Computed values

formula; space group; case; theory; remark; result
aluminum ad-atom on a free-standing GaSe sheet one layer thick; -; -; r2SCAN+rVV10; -; most stable charge state for E_F at midgap 1 e
MoCl5 on unpassivated, bare Cu(111); -; intact molecule, surface coverage 1.14 nm^-2; r2SCAN+rVV10 in VASP; "this method missed its lab check; may be in another magnetic state"; electronic adsorption energy ΔE_ads, exothermic negative -3.84 eV
[Ru(C5H8NO4)(OH)(H2O)3]+ in water; -; "octahedral, doublet, ligand bound by 1 amine N and 1 carboxyl O, protonated at carboxyl O; ligand, in any protonation state: L-glutamate"; B3LYP-D4/C-PCM with 12 explicit outer waters; -; "average Ru–O(carboxyl) bond length 2.011 Å; mean coordination bond length ⟨Ru–N(amine)⟩ 2.071 Å; Ru–O(H) bond length (avg.) 1.960 Å; mean bond length ⟨Ru–O_w⟩ 2.128 Å; hydrogen-bond number N_HB (donor: solute, acceptor: outer waters) 7; total number of HBs accepted from the outer solvating waters 7"
aqueous [Ga(HCO3)(OH)(H2O)4]⁺; -; "octahedral, singlet, ligand bound by 1 O, protonated at O; ligand, in any protonation state: carbonate"; B3LYP-D4/C-PCM with 12 explicit outer waters; -; "average distance from gallium to the oxygen donor atoms of the ligand 1.994 Å; Ga–O(H) bond length (avg.) 1.915 Å; mean bond length ⟨Ga–O_w⟩ 2.038 Å; hydrogen-bond number N_HB (donor: solute, acceptor: outer waters) 9; total number of HBs accepted from the outer solvating waters 5"
InAs:Si (F-43m, N_Si = 2.8×10²⁰ cm⁻³, 1.56% of As sites); -; regular array of uncharged dopant atoms, r2SCAN+rVV10-optimized cell of the undoped host, spin-orbit effects omitted; TASK on r2SCAN geometries; not checked against measurements; "ε_v − ε_F 0.115 eV; E_C − E_F 0.757 eV"
chlorine-terminated Ge(001)-2×1 surface; -; "reaction SiH4(g) + Cl* → H* + SiH3Cl(g) (exchange with a surface group; the two bonds swap partners) at a surface Ge atom, 2.56 nm² surface cell"; rev-vdW-DF2//r2SCAN+rVV10; not checked against measurements; "activation barrier relative to the adsorbed state 1.15 eV; ΔE_TS with reactants at infinite separation as reference 1.05 eV; backward barrier from the adsorbed products 1.31 eV; max(E_j − E_i) over all states i and later states j of the reaction path, including the desorbed state 1.15 eV"
AlMe2Cl adsorbed on aminated monoclinic HfO2(001), with 3.8 bridging NH2 and 3.8 bridging OH per nm²; -; intact molecule, surface coverage 0.95 nm^-2; r2SCAN+rVV10; the surface is metastable, as it has a lower form; "shortest Cl(adsorbate)-Hf(surface) bond length 2.85 Å; shortest Al(adsorbate)-O(surface) bond length 1.84 Å; shortest N-H···Cl hydrogen bond length, from surface H to acceptor Cl 2.55 Å; largest change in Al–Cl bond distance upon adsorption 0.166 Å; largest change in Al–C bond distance upon adsorption 0.043 Å"
initially bare monoclinic ZrO2(-111), after adsorbing 6.8 HCl per nm²; -; reaction HCl(g) → HCl(surface, split or whole), 1.33 nm² cell; rev-vdW-DF2//r2SCAN+rVV10; "not checked against measurements; a rebuilt layer, which a real surface needn't reach"; "coverage-averaged reaction energy, 0 → this coverage -1.30 eV; mean reaction energy between 5.3 nm⁻² and this coverage -0.65 eV"
CCHCH2CCCHCHC/Rh(211); -; -; r2SCAN+rVV10//rev-vdW-DF2; "the same calculation in rev-vdW-DF2 missed its lab check; the slab's lower magnetic state isn't used"; E_f (vs. CH4(g), H2(g)) 7.98 eV
amorphous In-Ga-Zn-O (In:Ga:Zn = 1:1:4); -; "Zn atom (bonded to 4 O; 3.27 Å from the defect) at an O vacancy holding two H (charge +2; as one H on metal and a hydroxyl; the missing O was bonded to 1 Ga and 2 Zn; nearest metals Ga at 1.8 Å, Zn at 1.9 Å, Zn at 2.9 Å, Ga at 3.3 Å and Zn at 3.4 Å)"; DFT-r2SCAN; "not checked against measurements; a learned potential made the glass; without the cell's charged background, about 0.2 eV higher per unit of positive charge; with the core hole its sign may differ"; "Zn 1s binding energy shift in the initial-state approximation, relative to the Zn mean in the pristine film 0.00 eV; initial-state Zn 1s core-level binding energy shift relative to the same atom in the defect-free structure 0.10 eV"
a-Ga2O3; -; "O atom (bonded to 3 Ga; 2.64 Å from the defect) at interstitial H (charge +1; as a hydroxyl; nearest metals Ga at 2.4 Å, Ga at 2.4 Å, Ga at 2.7 Å, Ga at 2.7 Å and Ga at 2.7 Å)"; HSE06 on r2SCAN geometries; "such values missed their lab check; a learned potential made the glass"; oxygen-17 quadrupolar coupling C_Q 5.00 MHz
gas-phase negative ion formation via e⁻ + SiF2ClI → SiF2I⁻ + Cl; -; -; ωB97M-V//ωB97X-D3(BJ); not checked against measurements; thermochemical threshold E_th(0 K) 1.83 eV
RhAl (rhodium aluminide); Pm-3m; stoichiometric compound; PBEsol + transition-state theory with r2SCAN vibrations; "the same calculation in r2SCAN missed its lab check on diffusion in compounds; a lower path may exist"; "E_a of the net-transport (non-tracer) diffusivity of Al at 300 °C 3.07 eV; log₁₀(D / cm² s⁻¹) for net Al transport at 100 °C (non-tracer) -43.8; log₁₀(D / cm² s⁻¹) for net Al transport at 300 °C (non-tracer) -29.4; log₁₀(D / cm² s⁻¹) for net Al transport at 400 °C (non-tracer) -25.4"
gas-phase reaction TeCl2 → TeCl + Cl; -; -; a collision-limit estimate on CCSD(T)//PBE0-D3(BJ); "not checked against measurements; spin-orbit coupling is treated only roughly"; "log₁₀ of the upper-bound high-pressure-limit rate coefficient in s⁻¹ at 200 °C -10.7; log₁₀ of the upper-bound high-pressure-limit rate coefficient in s⁻¹ at 300 °C -6.1; log₁₀ of the upper-bound high-pressure-limit rate coefficient in s⁻¹ at 400 °C -2.9"
amorphous In-Ga-Zn-O (In:Ga:Zn = 5:1:6); -; mean spectrum of 8 random O atoms, pristine structure from quench run 2, 1 eV line broadening, absolute energy scale set by the measured peak of ZnO; r2SCAN with half a core hole; "such values missed their lab check; a learned potential made the glass"; "O K-edge absorption onset at a cross section of 0.25 Mb 531.31 eV; intensity-weighted mean energy of the O K-edge absorption (528–548 eV) 538.52 eV; O K-edge XANES peak energy (peak 1 of 2) 534.6 eV; absorption peak position E_peak at the O K edge (peak 2 of 2) 538.7 eV"
Pca2₁ Hf0.5Zr0.5O2 with 12.5% Yb on cation sites, compensated by vacancies on 3.12% of O sites; -; fully relaxed, one Hf14Zr14Yb4O62 SQS, uniform shift-across (SA) switching path through Pbcm, O passing through the cation planes; DFT (LDA); not checked against measurements; "barrier height for polarization switching 166.8 meV per formula unit; reaction energy of polarization switching, E_final − E_initial, without dopant rearrangement 16.4 meV per formula unit; half of the polarisation reversal 2P_s along the c-axis 75.4 μC/cm2"
one Mn atom on free-standing pristine monolayer 1T-PtSe2; -; where it lands; r2SCAN+rVV10; -; "Bader charge on the Mn atom 1.03 e; Hirshfeld spin moment of Mn 4.41 Bohr magnetons; M_tot 5 Bohr magnetons; shortest Mn-Se distance 2.40 Å; shortest Mn-Pt distance 2.49 Å"
α-quartz SiO2(0001) with 9.7 geminal silanols per nm²; -; "etch step (*O)Si(OH)3 + H3PO4(g) → *OH + Si(OH)3(OPO(OH)2)(g) (H3PO4 breaking the last Si-O back bond; once the site has reacted with 1 H2O), 1.44 nm² cell"; transition-state theory on r2SCAN+rVV10; "this method missed its lab check on barriers; a barrierless path may exist; a higher saddle may lie on the way; the products lie above the transition state"; "log10 of the reaction rate per free site in s⁻¹ from the gas phase at 1 Torr and 250 °C -3.9; log10 of the reaction rate per free site in s⁻¹ from the gas phase at 1 Torr and 600 °C -3.3; log10 of the rate constant in s⁻¹ for reaction from the adsorbed state at 25 °C -11.8; log10 of the rate constant in s⁻¹ for reaction from the adsorbed state at 250 °C -2.2; log10 of the rate constant in s⁻¹ for reaction from the adsorbed state at 600 °C 2.9"
ordered GeSe0.75S0.25; P-1; copper substitutional on germanium, ordered alloy, Wyckoff position 2i with 1 S and 2 Se neighbors at an average distance of 2.53 Å; r2SCAN+rVV10 with HSE06 band edges; "a charge may not be stable; this method missed its lab check"; lowest stable charge state -3 e
amorphous In-Ga oxide (In:Ga = 1:1); -; "O atom (bonded to 2 In and 2 Ga; 2.99 Å from the defect) at an O vacancy holding one H (charge +1; as H on metal; the missing O was bonded to 2 In and 2 Ga; nearest metals In at 2.2 Å, Ga at 2.4 Å, Ga at 2.4 Å, In at 2.8 Å and Ga at 3.4 Å)"; DFT-r2SCAN; "not checked against measurements; a learned potential made the glass; without the cell's charged background, about 0.2 eV higher per unit of positive charge; with the core hole its sign may differ"; "O 1s binding energy shift in the initial-state approximation, relative to the O mean in the pristine film 0.17 eV; initial-state O 1s core-level binding energy shift relative to the same atom in the defect-free structure -0.05 eV"
HfSiO4 (hafnium(IV) silicate); I4_1/amd; phosphorus substitutional on silicon, total magnetic moment 1 μB for q = -4 and 0 μB for q = -5; DFT-HSE06; "it has rearranged away from the named sites; one charge is never the lowest (negative U); an unsure charge correction"; "(−4/−5) defect level above the top of the valence band 6.52 eV; (−4/−5) defect level below the bottom of the conduction band 0.73 eV"
aqueous conversion of [In(C4H4O5)(H2O)3]⁺ (octahedral, singlet, ligand bound by 1 alcohol OH and 2 carboxyl O, protonated at coordinated alcohol O) to [In(C4H5O5)(OH)(H2O)4]⁺ (octahedral, singlet, ligand bound by 1 carboxyl O, protonated at alcohol O and carboxyl O); -; "balanced by liquid water; ligand, in any protonation state: L-malate"; LC-ωPBE-D3(BJ)/SMD//B3LYP-D4 with no outer waters; not checked against measurements; standard Gibbs energy change at 25 °C 36.7 kJ mol⁻¹
a-InGaZnO4; -; "O atom (bonded to 1 Ga and 2 Zn; 3.42 Å from the defect) at interstitial H (charge -1; as a hydroxyl; nearest metals Ga at 2.2 Å, Zn at 2.4 Å, Ga at 2.4 Å, In at 2.9 Å and Ga at 3.0 Å)"; DFT-r2SCAN; "not checked against measurements; a learned potential made the glass; metals trap two of the electrons, and in HSE06 such forms are almost never as stable as charge +1; includes a lasting rearrangement of the glass; without the cell's charged background, about 0.2 eV higher per unit of positive charge; with the core hole its sign may differ"; "O 1s binding energy shift in the initial-state approximation, relative to the O mean in the pristine film -0.34 eV; initial-state O 1s core-level binding energy shift relative to the same atom in the defect-free structure -0.13 eV"
N vacancy with added F near the interface of pseudomorphic Al0.25Ga0.75N on GaN(0001); -; distance from interface 1 1.6 Å, within GaN, (0001) Ga-face in contact with Al0.25Ga0.75N; HISS; "one site in one model; the same calculation in HSE06 missed its lab check"; +2/0 trap level above the GaN valence band edge 3.16 eV
stack of MoSe2, MoSe2 and WSe2 (bottom to top) in AbA BcB CaC stacking; -; stacking order: bottom → top, anions: uppercase, in-plane lattices: strained to match; rev-vdW-DF2 with spin-orbit coupling; not checked against measurements; "CBM weight on layer 2 from the bottom 46 %; CBM weight on layer 3 from the bottom 9 %"
diamond cubic elemental silicon; -; complex of boron at a substitutional site and interstitial manganese, charge 0, spin 2, about Cs symmetry, nucleus: B with 4 Si at 2.08 to 2.15 Å and 1 Mn at 2.25 Å, part of the defect, 2.25 Å from the atom with the most spin; DFT-HSE06; in a test radical the isotropic part was over 25% off the all-electron value; "a_iso(¹¹B) -5.87 MHz; b(¹¹B) (A∥ = a + 2b) 0.98 MHz"
bare MgO(100); -; intact adsorbed SiF4, coverage 0.71 per nm²; r2SCAN on r2SCAN+rVV10 geometries; -; adsorption-induced vacuum level shift ΔE_vac (relative to the surface without adsorbate) 0.53 eV
cyclo[CCHCHCHCH] ligand loss from Ir(cyclo[CCHCHCHCH])(C2H4)2* to give Ir(C2H4)2* and cyclo[CCHCHCHCH]* on Al/Ir-terminated IrAl(110); -; -; optB88-vdW//rev-vdW-DF2; this method puts whole depositions too far uphill; reaction energy for separately adsorbed reactants and products 0.23 eV
gaseous Ga2(C7H10F6NO2)2(Me)4 (C7H10F6NO2 has SMILES COCCNCC([O-])(C(F)(F)F)C(F)(F)F); -; from the crystal with space group P21/c, 2 formula units per primitive cell, hypothetical packing copied from the In analogue; rev-vdW-DF2; the molecule's bonds changed as the crystal relaxed, so its structure may be wrong; "permanent electric dipole moment (μ) 3.36 D; mean bond length ⟨d(Ga–O)⟩ 2.222 Å; mean bond length ⟨d(Ga–C)⟩ 1.972 Å; mean bond length ⟨d(Ga–N)⟩ 2.258 Å"
reaction GeBrI2⁺(g) → GeI2(g) + Br⁺(g); -; -; ωB97M-V//ωB97X-D3(BJ); not checked against measurements; dissociation energy D_0 5.49 eV
zinc-blende carborundum; -; complex of a silicon monovacancy and interstitial hydrogen, 3C polytype, charge 0, spin 3/2, about C3v symmetry, nucleus: C with 4 Si at 1.88 to 1.89 Å, 2.91 Å from the atom with the most spin, mean of 6 alike; DD-PBE0 on HSE06 geometries; "a state with opposed spins is lower; not HSE06's ground state"; "isotropic ¹³C hyperfine coupling constant 5.73 MHz; ¹³C anisotropic hyperfine parameter b (A∥ = a + 2b) 1.62 MHz; spin density integrated over the atom's Voronoi cell 0.043 electrons"
gaseous SiF3(acac); -; name: (acetylacetonato)trifluorosilane; ωB97X-D3(BJ); -; "shortest center-to-ligand Si-F distance 1.598 Å; longest Si(center)–F(ligand) distance 1.617 Å; shortest center-to-ligand Si-O distance 1.709 Å; longest Si(center)–O(ligand) distance 1.894 Å; smallest ∠(F–Si–F) 96 degrees; largest ∠F–Si–F 122 degrees"